Computed values

1. spinel-type K2Hg(CN)4: r2SCAN+D3 elastic constant C33 22.8 GPa, elastic constant C44 1.7 GPa, elastic constant C66 1.7 GPa